Simulation summary

* B on Si's site with added H near the interface of nitrided SiO2 on 4H-SiC(11-20), 1.9 Å into the 4H-SiC from interface 1: r²SCAN (remark: one site in one model; one charge is only metastable; the same calculation in HSE06 missed its lab check) ε(+1/0) − E$_{VBM}$, 4H-SiC -0.58 eV, ε(0/-1) − E$_{VBM}$, 4H-SiC 3.15 eV